crystal, case, method, remark, result
monolayer of ZrSe₂ atop a polar Al₂Se₃ monolayer isostructural with α-In₂Se₃, "1×1 cell on a 1×1 polar layer, mismatch taken up by the polar layer, as its dipole flips from pointing away from ZrSe₂ to pointing at it", rev-vdW-DF2, "not checked against measurements; rough, as the gap is nearly or fully closed", change in the electrostatic potential jump across the slab (upper minus lower vacuum) 3.076 V; change in valence band offset (ZrSe₂ VBM minus polar-layer VBM) -1.370 eV; ΔCBO (ZrSe₂ CBM − polar-layer CBM) -1.331 eV; average ESP shift at ZrSe₂ sites relative to polar-layer sites 1.357 V
heterostructure of monolayer WSe₂ on polar monolayer CuBiP₂Se₆, "2×2 cell on a 1×1 polar layer, mismatch taken up by the polar layer, as its dipole flips from pointing away from WSe₂ to pointing at it", rev-vdW-DF2, not checked against measurements, change in the electrostatic potential jump across the slab (upper minus lower vacuum) 0.638 V; average ESP shift at WSe₂ sites relative to polar-layer sites 0.339 V
monolayer HfSe2 on a polar monolayer of α-In2Se3-type Ga2Se3, "1×1 on 1×1 cells, the polar layer strained to fit, as the polar layer's dipole switches from away from HfSe2 to toward it", rev-vdW-DF2, "not checked against measurements; rough, as the gap is nearly or fully closed", change in the electrostatic potential jump across the slab (upper minus lower vacuum) 1.931 V